Computed values

PBEsol run on Mg2ZnO3 [P-3m1] finished: volume = 9 Å^3/atom
PET-OMat-S (machine-learned potential) run on SnHf3C2Ge2 [P3m1] finished: volume = 20 Å^3/atom